Computed values

Compound; Space group; System; Functional; Remark; Result
ZrCl4 on 1 ML CH3-capped Si(111) (one CH3 atop each top Si); -; intact molecule, surface coverage 0.87 nm^-2; r²SCAN+rVV10; -; "adsorbate charge state from Bader charge analysis (net charge, electron gain negative) 0.00 e; adsorption-induced vacuum level shift 0.12 eV"
perovskite SrTiO3; -; (001) film at -0.5% biaxial strain, space group I4cm, pseudocubic axes a ≤ b; PBEsol on r²SCAN+rVV10 geometries; this method missed its lab check; "optical relative permittivity parallel to a 6.30; high-frequency relative permittivity ε_∞ in the b direction 6.30; c-axis electronic dielectric constant 6.16"
amorphous SiO2 with 4.1 OH groups/nm²; -; "C atom (in C4H10Al; bonded to 2 H, C and Al; one of 2 alike) of reacted AlEt3 (split into C4H10Al (on O) and C2H5 (on Si)), adsorbed at a surface density of 0.69 × 10¹⁴ per cm²"; PBEsol ΔSCF on r²SCAN+rVV10 geometries; "its lab check passed, but had no case like this; one small patch, and a learned potential made the glass; the surface is metastable, as it has a lower form; other products may be lower"; BE(C 1s) relative to E_vac of the surface prior to adsorption (single-line experimental calibration) 289.35 eV
amorphous InGaZnO4 (a-InGaZnO4); -; "O atom (bonded to 2 In, 1 Ga and 1 Zn; 3.16 Å from the defect) at an O vacancy holding two H (charge 0; as two H on metals; the missing O was bonded to 1 Ga and 3 Zn; nearest metals Zn at 1.7 Å, Zn at 1.9 Å, Zn at 2.5 Å, Ga at 3.1 Å and In at 3.4 Å)"; r2SCAN; "not checked against measurements; a learned potential made the glass; with the core hole its sign may differ"; "initial-state chemical shift of the O 1s binding energy from its mean in the defect-free film -0.01 eV; initial-state ΔBE(O 1s) vs. the same atom without the defect -0.12 eV"
MoCl4···SiCl(NH2)3 product complex formed from MoCl5 and Si(NH2)3 in the gas phase; -; "triplet; second reactant: a molecular model of a K centre, which is a threefold Si with an unpaired electron; surface modeled: silicon nitride"; r²SCAN-D4//ωB97X-D3(BJ) (ωB97X-V for some structures); not checked against measurements; H_rel (298 K, separated reactants as zero) -398.4 kJ/mol
gas-phase reaction B(SMe)3 → B(SMe)2 + SMe; -; -; ωB97M-V//PBE0-D3(BJ); not checked against measurements; "bond dissociation energy at 298 K (as an enthalpy) 416.6 kJ/mol; G(products) − G(reactants) at 298 K and 1 bar 358 kJ/mol; G(products) − G(reactants) at 500 K and 1 bar 319 kJ/mol; G(products) − G(reactants) at 700 K and 1 bar 280 kJ/mol"
wurtzite AlN with Ca on 25% of the cation sites and Si on 25% of the cation sites; -; stress-free, one quasi-random Al24Ca12Si12N48 cell, single domain; PBEsol; not checked against measurements; "e31 piezoelectric coefficient -0.50 C/m²; e15 piezoelectric coefficient -0.20 C/m²; effective piezoelectric stress coefficient e31,f of a clamped film -1.07 C/m²"
cubic diamond (C); -; H_i–As_C center, charge 0, C3v symmetry, local vibrational mode: the 2nd highest of 2, 2-fold degenerate; r2SCAN; -; "harmonic frequency ω 1877 cm⁻¹; harmonic frequency from the reduced set of displacements used to compare functionals 1883 cm⁻¹"
scission of surface-bound CH2C into surface-bound CH2 and a carbon adatom on Ru(10-11); -; -; harmonic transition-state theory on RPBE//rev-vdW-DF2; -; "log10(k_1/s⁻¹), forward step, T = 200 °C 1.7; log10(k_1/s⁻¹), forward step, T = 300 °C 3.7; log10(k_1/s⁻¹), forward step, T = 400 °C 5.2; log10 of the reverse reaction rate per site in s⁻¹ at unit coverages and 300 °C 0.1"
reaction Ru(Me-amd)2(CO)* → Ru(Me-amd)2* + CO* on Ru/Si-terminated CsCl-type RuSi(110); -; Me-amd: N,N'-dimethylacetamidinate; harmonic transition-state theory on rev-vdW-DF2; this method missed its lab check on barriers; "log10(k_1/s⁻¹), forward step, T = 200 °C 1.0; log10(k_1/s⁻¹), forward step, T = 300 °C 3.2; log10(k_1/s⁻¹), forward step, T = 400 °C 4.8; log10 of the reverse reaction rate per site in s⁻¹ at unit coverages and 300 °C -0.3"
sublimation 1/2 Zn2(C5H15N2Si)2(Et)2(s) → ZnC7H20N2Si(g) (C5H15N2Si has SMILES CN(C)[N-][Si](C)(C)C); -; molecular crystal, space group P-1, 1 formula unit per primitive cell, an ordered model of a disordered crystal; rev-vdW-DF2; "this method missed its lab check on differences between like compounds; this functional's sublimation energies depend on the pseudopotentials"; "vibrationless sublimation energy Δ_subE at 0 K 103.9 kJ/mol; latent heat of sublimation at 298 K, estimated by subtracting 2RT from the static energy 98.9 kJ/mol"
free-standing BiOCl monolayer with Sn at the Bi site; -; -; HSE06; "one charge is never the lowest in HSE06 (negative U); such values missed their lab check"; "(0/1+) thermodynamic transition level above the valence band edge 2.49 eV; (0/1+) thermodynamic transition level below the conduction band edge 1.28 eV; (+1/0) charge transition level relative to the vacuum level -5.69 eV; (1-/0) thermodynamic transition level above the valence band edge 1.87 eV; (1-/0) thermodynamic transition level below the conduction band edge 1.90 eV; (0/-1) charge transition level relative to the vacuum level -6.31 eV"
NiCp adsorbed on Ni/Si-terminated NiSi(010) (axes b < a < c); -; -; r²SCAN+rVV10//rev-vdW-DF2; the same calculation in rev-vdW-DF2 missed its lab check; formation energy referenced to solid Ni and gas-phase CH4 and H2 4.46 eV
bulk crystalline AlF3; R-3c; etch reaction AlF3(s) + C2H6(g) → AlF2(C2H5)(g) + HF(g); HSE06-D3(BJ)//r²SCAN+rVV10; only r2SCAN+rVV10 has a lab check's verdict; overall reaction energy per atom removed 4.87 eV
C2H4 on Mo(110); -; -; rev-vdW-DF2; this method missed its lab check; "adsorption energy ΔE_ads (exothermic negative) -1.79 eV; formation energy (reference species: CH4(g), H2(g)) 0.56 eV"
ring-C6 adsorbed on Al-terminated θ-CuAl2(001); -; ring-C6: a ring of bare carbon atoms; optB88-vdW//rev-vdW-DF2; "the same calculation in rev-vdW-DF2 missed its lab check; the surface itself rearranges"; formation energy (reference species: CH4(g), H2(g)) 11.29 eV